Simulation summary

compound & case & method & remark & result \\
\hline
one Sb adatom at the A step of Rh(111), the step with a square microfacet & - & transition-state theory on PBEsol & the same calculation in r2SCAN+rVV10 missed its lab check on barriers; the prefactor is assumed, and may be tenfold off & exchange rate per path for step descent at 25 °C 7.4 s⁻¹; exchange rate per path for step descent at 100 °C 1500 s⁻¹; exchange rate per path for step descent at 250 °C 610000 s⁻¹; exchange rate per path for step descent at 400 °C 1.7e+07 s⁻¹ \\
amorphous Ga-Zn oxide (Ga:Zn = 1:1) & O atom (bonded to 1 Ga and 3 Zn at 1.82 to 2.13 Å), defect-free, quenched sample 6 & LAK on r²SCAN geometries & such values missed their lab check; a learned potential made the glass & C_Q(¹⁷O) 2.97 MHz \\
step N$_2$H$_4$* → NH$_2$NH* + H* on hfac-precovered Ru(0001) (1.3 hfac/nm²) & 1.59 nm² cell, hfac: hexafluoroacetylacetonate & r²SCAN+rVV10//rev-vdW-DF2 & not checked against measurements & reaction energy with each species adsorbed separately -0.47 eV \\
reaction Ti(C6H6)2* → Ti(cyclo[CCHCHCHCHCH])(C6H6)* + H* on Si-terminated C54-TiSi2(111) precovered with 7.7 CH3 per nm² & 1.82 nm² cell & harmonic transition-state theory on rev-vdW-DF2 & this method missed its lab check on clean surfaces' barriers; the surface itself rearranges; the layer rearranges into a higher form than its reference, and a lower one may exist; the barrier may be too low, as DFT didn't follow the whole path; may be too fast, as any rise to the separated fragments isn't counted & base-10 logarithm of the forward reaction rate constant in s⁻¹ at 200 °C -12.1; base-10 logarithm of the forward reaction rate constant in s⁻¹ at 300 °C -8.0; base-10 logarithm of the forward reaction rate constant in s⁻¹ at 400 °C -5.1; log10 of the reactive sticking coefficient at 300 °C, neglecting site blocking by the layer -20.5 \\